Calculated properties

Tl2GeO3 [P-1], carriers: electrons
functional: HSE06 with spin-orbit coupling where it matters, at 300 K
n-type DOS effective mass md* at the HSE06 level: 0.74 m0

In4Hf3O12 [P-1, triclinic], carriers: electrons
functional: HSE06 with spin-orbit coupling where it matters, at 300 K
n-type DOS effective mass md* at the HSE06 level: 0.35 m0

indium phosphate (InPO4) [Pnma, orthorhombic], carriers: electrons
functional: HSE06 with spin-orbit coupling where it matters, at 300 K
n-type DOS effective mass md* at the HSE06 level: 0.46 m0

SrGe4O9 [P321]
functional: HSE06 with spin-orbit coupling where it matters, at 300 K
n-type DOS effective mass md* at the HSE06 level: 0.38 m0

Ca3MgCdO5 [Cm, monoclinic]
functional: HSE06 with spin-orbit coupling where it matters, at 300 K
n-type DOS effective mass md* at the HSE06 level: 0.38 m0

Po4O4(SeO3)(TeO3)3 [P1, triclinic], carriers: electrons
functional: HSE06 with spin-orbit coupling where it matters, at 300 K
n-type DOS effective mass md* at the HSE06 level: 0.70 m0

CaGe2O5 [Pbam, orthorhombic]
functional: HSE06 with spin-orbit coupling where it matters, at 300 K
n-type DOS effective mass md* at the HSE06 level: 0.33 m0

InAlO3 [P6_3/mmc, hexagonal], carriers: electrons
functional: HSE06 with spin-orbit coupling where it matters, at 300 K
n-type DOS effective mass md* at the HSE06 level: 0.30 m0

SiO(SO4) [P2_12_12_1, orthorhombic]
functional: HSE06 with spin-orbit coupling where it matters, at 300 K
n-type DOS effective mass md* at the HSE06 level: 0.51 m0

Bi4Ti3O12 [Cc]
functional: HSE06 with spin-orbit coupling where it matters, at 300 K
n-type DOS effective mass md* at the HSE06 level: 1.35 m0

Ga2Al5IrO12 [P-1, triclinic], carriers: electrons
functional: HSE06 with spin-orbit coupling where it matters, at 300 K
n-type DOS effective mass md* at the HSE06 level: 0.40 m0

rock-salt strontium oxide
functional: HSE06 with spin-orbit coupling where it matters, at 300 K
n-type DOS effective mass md* at the HSE06 level: 1.19 m0

ZnGa4SnSi3O15 [P2_1/m, monoclinic], carriers: electrons
functional: HSE06 with spin-orbit coupling where it matters, at 300 K
n-type DOS effective mass md* at the HSE06 level: 0.47 m0

spinel cadmium aluminate [Fd-3m, cubic]
functional: HSE06 with spin-orbit coupling where it matters, at 300 K
n-type DOS effective mass md* at the HSE06 level: 0.34 m0

Ruddlesden–Popper Sr3Sn2O7 [Cmc2_1, orthorhombic], carriers: electrons
functional: HSE06 with spin-orbit coupling where it matters, at 300 K
n-type DOS effective mass md* at the HSE06 level: 0.40 m0

Mg7Zn5O12 [P4/mmm, tetragonal]
functional: HSE06 with spin-orbit coupling where it matters, at 300 K
n-type DOS effective mass md* at the HSE06 level: 0.31 m0

cadmium metaarsenate (CdAs2O6) [P-31m, trigonal]
functional: HSE06 with spin-orbit coupling where it matters, at 300 K
n-type DOS effective mass md* at the HSE06 level: 0.30 m0

zinc silicon nitride (ZnSiN2) [Pmc2_1, orthorhombic]
functional: hybrid DFT (HSE06)
n-type DOS effective mass md* at the HSE06 level: 0.34 m0
HSE06 conduction-band complexity factor: 1
HSE06 electron effective mass along the lightest direction: 0.34 m0
HSE06 electron effective mass along the heaviest direction: 0.35 m0
minimum vertical separation between the two lowest conduction bands near the CBM (HSE06): 1.98 eV
assured electron complexity factor (HSE06): 1

ilmenite-type magnesium metagermanate
functional: HSE06 with spin-orbit coupling where it matters, at 300 K
n-type DOS effective mass md* at the HSE06 level: 0.35 m0

BaMg2CdGa2Ge2O10F2 [C2, monoclinic], carriers: electrons
functional: HSE06 with spin-orbit coupling where it matters, at 300 K
n-type DOS effective mass md* at the HSE06 level: 0.40 m0

SbO(AsO4) [P2_12_12_1, orthorhombic], carriers: electrons
functional: HSE06 with spin-orbit coupling where it matters, at 300 K
n-type DOS effective mass md* at the HSE06 level: 0.41 m0

ordered Ga1.5Al0.5TaSbO8 [P2, monoclinic], carriers: electrons
functional: HSE06 with spin-orbit coupling where it matters, at 300 K
n-type DOS effective mass md* at the HSE06 level: 0.64 m0

LuYO3 [R-3, rhombohedral]
functional: HSE06 with spin-orbit coupling where it matters, at 300 K
n-type DOS effective mass md* at the HSE06 level: 0.45 m0

SrC2 [C2/m]
functional: HSE06 with spin-orbit coupling where it matters, at 300 K
n-type DOS effective mass md* at the HSE06 level: 0.97 m0

SrGeO2(OH)2 [Fdd2, orthorhombic]
functional: HSE06 with spin-orbit coupling where it matters, at 300 K
n-type DOS effective mass md* at the HSE06 level: 0.43 m0

AcAgO2 [R-3m]
functional: HSE06 with spin-orbit coupling where it matters, at 300 K
n-type DOS effective mass md* at the HSE06 level: 0.62 m0